Calculated properties

- ZnMg14Si [P-6m2], point defect V_Mg^{0} (next to 10 Mg and 2 Si), pure-element reservoirs, 32-atom supercell: PET-OMat-S (machine-learned potential) ΔEf 0.6 eV
- AlCuF6 [R-3], point defect H_i^{0}, pure-element reservoirs, 32-atom supercell: r²SCAN ΔEf -1.6 eV
- ordered Hg0.5Zn0.5Se0.75Te0.25 [P-4m2], point defect Se_Te^{0}, pure-element reservoirs, 32-atom supercell: vdW-DF2 (remark: doubtful: it includes the strain energy of another functional's geometry) ΔEf -0.7 eV
- B2 AlCo: PBEsol+SOC DOS within ~0.4 eV of EF 0.496 states/eV per atom
- SnTa3 [Pm-3n], point defect Al_Sn, substituted fraction x = 1/16: r²SCAN+SOC DOS within ~0.4 eV of EF 0.947 states/eV per atom
- AuIr2Sc4 [R-3m]: r²SCAN DOS within ~0.4 eV of EF 0.513 states/eV per atom
- (10-11)-oriented Mn6Nb7 surface [R-3m], 4.2 Å thin film: GGA-PBEsol DOS within ~0.2 eV of EF 1.519 states/eV per atom, spin polarization near EF -14.37 %, largest atomic spin magnetic moment 3.160 μB
- (010)-oriented BiLaO3 surface [P2_1/c], 9.5 Å thin film: HISS+SOC CBM depth below vacuum 1.9 eV
- chalcopyrite MgSiP2, point defect In_Mg, substituted fraction x = 1/10: HSE (remark: doubtful: it includes the strain energy of another functional's geometry) energy of substitution 2.0 eV
- alpha-NiK3O2: HLE16 calculated ε(lowest unoccupied) − ε(highest occupied) 0.119 eV
- Ac2SiBr2 [P-3m1]: r²SCAN+D3(BJ)-ATM (remark: doubtful) hole effective mass (harmonic mean over directions) 0.675 m0
- Cu5Au4Pt [P4/mmm]: EAM (force field) (remark: without LO-TO splitting) top zone-centre optical mode 211 1/cm
- Al5Ti4 [I4/mmm]: r²SCAN formation energy per atom -0.4 eV atom⁻¹
- (010)-oriented ordered Sc0.25In0.25Al0.5N surface [C2/m], 7.6 Å thin film: HSE calculated direct gap Eg,dir 0.841 eV
- MgPt9Al2 [P4/mmm]: r²SCAN a-axis length 3.904 Å, c lattice constant 11.70 Å
- SrGe2O5 [C2/c], point defect Lu_Sr, substituted fraction x = 1/4: HSE calculated largest gap near EF 3.835 eV, calculated ε(lowest unoccupied) − ε(highest occupied) 0.000 eV
- Y4ScSe4 [I4/m], Zr substituting for Y, 1 in 16: HSE DOS within ~0.4 eV of EF 0.507 states/eV per atom
- hexagonal WSi2, point defect Sr_W, substituted fraction x = 1/9: BEEF-vdW (remark: doubtful: it includes the strain energy of another functional's geometry) energy of substitution 4.4 eV
- ZrNiSi2 [Cmcm], (001) surface, 13.4 Å film: MACE-MPA-0 (machine-learned potential) surface energy γ 1.5 J/m²
- Pt3In2 [P63/mmc]: r²SCAN+D3(BJ) DOS within ~0.4 eV of EF 0.215 states/eV per atom
- C11b AlCr2, point defect Cd_Al, substituted fraction x = 1/9: GGA-PBEsol DOS within ~0.4 eV of EF 0.782 states/eV per atom
- cubic MgO2, point defect Ti_Mg, substituted fraction x = 1/16: PBEsol+DMFT largest long-lived d-shell local moment in the paramagnetic state 1.832 μB, maximum equal-time d-shell moment 2.004 μB
- ZnLaAsN [R3m]: mBEEF DOS within ~0.2 eV of EF 0.761 states/eV per atom, ⟨vF⟩ 2.736 10⁵ m/s
- PbLi2K2O4 [C2/m], point defect V_K^{0}, pure-element reservoirs, 27-atom supercell: DFT-LDA (remark: doubtful: it includes the strain energy of another functional's geometry) ΔEf 4.0 eV